When Cs2BaEuI6 (space group P31c) is calculated with GGA-PBE, the ΔEf is -1.67 eV atom⁻¹. We ran HSE on La2NCl3 (space group Ibam) and found that its ΔEf is -2.39 eV atom⁻¹. We ran r²SCAN+U on SnNi3Li2O8 (space group C2/m) and found that its ΔEf is -1.43 eV atom⁻¹. When EuBa2O2I2 (space group I4/mmm) is calculated with r²SCAN+rVV10, the ΔEf is -2.56 eV atom⁻¹.